Computed values

Within MS-PBEl, a Pb substitutional on In (8-fold site) in ordered In0.5Al0.5As in #38 (1 in 12) (remark: doubtful: it includes the strain energy of another functional's geometry) is found to have an energy of substitution of 0.21 eV. Within PBEsol+DMFT, a neutral missing Si atom in Fe3 Si1 in #123 (32-atom cell) is found to have a largest long-lived d-shell local moment in the paramagnetic state of 2.147 Bohr magnetons and an instantaneous d-shell moment (maximum over sites) of 2.479 Bohr magnetons. Within PBEsol+SOC, Pd substituting for Ru in NdRu4Sb12 in Im-3 (12.5% Pd) is found to have a density of states within about 0.4 eV of the Fermi energy of 0.507 states/eV per atom, a cell spin magnetic moment of 6.115 Bohr magnetons, a largest on-site spin moment of 3.124 Bohr magnetons and a magnitude of the largest atomic orbital magnetic moment of 1.964 Bohr magnetons. Within DFT-HSE06, a neutral missing Al atom (site 2 of 3) in Al3 Cu3 Ti2 in #47 (32-atom cell) is found to have a density of states within about 0.4 eV of the Fermi energy of 0.536 states/eV per atom. Within r2SCAN+rVV10, Pb substituting for V in scheelite-type LuVO4 in I41/a (1 in 4) is found to have a cell spin magnetic moment of 1 Bohr magnetons and a largest on-site spin moment of 0.185 Bohr magnetons. Within DFT-r2SCAN, a Ga substitutional on Si (next to 3 Co, 4 Hf, 1 Nb and 1 Si) in Co1 Hf1 Nb1 Si2 in #12 (1 in 12) is found to have an a of 9.607 Å, a b lattice parameter of 3.842 Å, a c lattice constant of 9.192 Å, a mean dopant–neighbour distance over the 9 closest atoms of 2.593 Å and a ΔV_atom/V_atom of 0.717 %. Cr3 Ni1 in #223 was studied in r2SCAN+rVV10, where its density of states within about 0.4 eV of the Fermi energy equals 1.335 states/eV per atom. The (11-20) surface of MgZn2O3 in P-3m1 (4.5 Å film) was studied in DFT-HSE06, where its average nearest-neighbor distance equals 2.045 Å, its distance between the top and bottom atomic planes of the slab equals 2.917 Å and its minimum nearest-neighbour distance equals 2.010 Å. Within r2SCAN+SOC, Ga1 Nb1 Zr1 in #139 is found to have a density of states within about 0.2 eV of the Fermi energy of 0.804 states/eV per atom. Within DFT-PBEsol, a Cd substitutional on Zr in cubic ZrC (12.5% Cd) is found to have a density of states within about 0.4 eV of the Fermi energy of 0.303 states/eV per atom. the Ag2 Cu1 In4 (001) surface in #12 (10.8 Å film) was studied in DFT-PBEsol (remark: doubtful), where its density of states within about 0.2 eV of the Fermi energy equals 0.425 states/eV per atom. Within PET-OMat-S (machine-learned potential), Ni1 Pt1 Si3 V1 in #24 is found to have an E_form of -0.39 eV atom⁻¹. Ac1 Cl1 S1 in #216 was studied in HSE06+SOC, where its calculated width of the largest electronic gap close to E_F equals 4.683 eV and its calculated E_LUMO − E_HOMO equals 4.683 eV. Within DFT-HSE06, the Au1 P1 Sr1 (100) surface in #71 (6.4 Å film) is found to have a density of states within about 0.2 eV of the Fermi energy of 0.250 states/eV per atom. the As1 C2 Hf4 Te1 (11-20) surface in #187 (5.1 Å film) was studied in DFT-HSE06, where its calculated bandgap energy equals 0.00 eV. Within HISS+SOC, a two-dimensional crystal of O3 Pd1 Te1 in #11 (2 layers) is found to have an average electron effective mass of 1.10 m₀.